Simulation summary

compound	case	theory	remark	result
Q³ α-cristobalite SiO₂(101) surface (4.9 SiOH nm⁻²)	band of the O-H stretch of weakly hydrogen-bonded OH bonded to Si (3 modes per cell) at the reacting site before the step La-O-H* + HfCl4 → La-O-HfCl3* + HCl (earlier: LaCp3 binds at O-H and loses Cp as CpH, then H2O replaces the grafted group's Cp with OH, releasing CpH (twice)), 1.6 nm² cell	DFT-PBEsol	such values missed their lab check in r2SCAN+rVV10; other bonds also changed, which the equation doesn't show	harmonic wavenumber (intensity-weighted mean) 3616 cm-1
La₂Si₂O₇ in the amorphous state	reaction La-O + HCl → La-Cl + H-O of one molecule with one La-O bond, at one 2.64 Å bond picked as typical, with the attacked La bonded to 8 O, and the leaving O to 1 Si and 3 La at angles of 94°, 98° and 113° to the bond, in the product	r2SCAN+rVV10	a learned potential made the glass; other bonds change too; the molecule falls apart with no barrier; the attacked bond doesn't fully break	Bader charge of the attacked La 2.21 e; Bader charge of the leaving O -1.52 e; Bader charge of the molecule's Cl -0.74 e; Bader charge of the transferred H 0.66 e
a-InGaO (In:Ga = 1:2)	In atom (bonded to 5 O; 3.82 Å from the defect) at an O vacancy holding one H (charge +1; as H on metal; the missing O was bonded to 2 In and 1 Ga; nearest metals Ga at 1.7 Å, In at 2.1 Å, In at 2.3 Å, Ga at 3.4 Å and Ga at 3.5 Å)	DFT-r2SCAN	not checked against measurements; a learned potential made the glass; without the cell's charged background, about 0.2 eV higher per unit of positive charge; with the core hole its sign may differ	initial-state In 1s binding-energy shift (relative to its element's mean in the defect-free film) 0.42 eV; initial-state In 1s binding-energy shift (relative to the same atom without the defect) 0.03 eV
otherwise H-terminated Si(111)	loss peak (mostly the Si-H stretch of SiH bonded to three Si) in the infrared difference spectrum (after less before, reacting groups only, field normal to the surface, 20 cm-1 line width) of the step SiHCl3(g) → SiHCl2* + Cl* (at two neighbouring top atoms (bare Si and bare Si)), 1.2 nm² cell	r2SCAN+rVV10	the product may have lower forms	harmonic wavenumber 2148 cm-1
InAlP₂ (space group P-4m2) in which Mg replaces 6.25% of the In atoms (6.8×10²⁰ cm⁻³)	ordered alloy, periodic array of neutral dopants, at the undoped r2SCAN lattice, no spin-orbit coupling	HSE06 on r2SCAN geometries	this method missed its lab check	computed change in the band gap (undoped host with as many holes in jellium) -0.005 eV; optical effective mass (undoped host with as many holes in jellium) 0.621 m_e; unscreened plasma energy (undoped host with as many holes in jellium) 1.23 eV
unsupported 6-cation-layer slab model of the rutile (P42/mnm) SnO₂ (110) surface	2×1 cell, bare, doped with 2 N for O and 1 O vacancy per 43 Å² cell, dopants in the outermost cation layer	one-shot HSE06 on r2SCAN+rVV10 orbitals and geometries	not checked against measurements; the k-mesh can miss a band edge	ionisation energy (face near the dopants) 7.29 eV; ionisation energy (far face) 7.78 eV; electron affinity (face near the dopants) 5.79 eV; electron affinity (far face) 6.27 eV; computed band gap (counting any surface states) 1.51 eV
amorphous Hf0.5Zr0.5O2 on amorphous SiO2	Hf atom (bonded to 6 O at 1.96 to 2.62 Å; 4.6 Å from the defect's centre; 1.7 Å into the amorphous Hf0.5Zr0.5O2 from the interface) at interstitial H (charge +1; 1.7 Å into the amorphous SiO2 from the interface) in a stack	r2SCAN ΔSCF on HSE06 geometries	atoms' shifts narrowly missed their lab check; one small model of the interface; the frozen core made Hf's shifts 21% too large in test molecules	core-level Hf 4f binding-energy shift (relative to the same atom without the defect) 0.30 eV
dissociation of adsorbed HCHO into adsorbed HCO and H on CH₂CHCHCH₂-precovered Ru(0001) (2.0 CH₂CHCHCH₂ per nm²)	1.02 nm² cell	harmonic transition-state theory on r2SCAN+rVV10//rev-vdW-DF2	the same calculation in rev-vdW-DF2 missed its lab check on clean surfaces' barriers; an adsorbed state may be short-lived	log10 of the backward rate constant in s⁻¹ (300 °C, per site at unit coverages) 8.8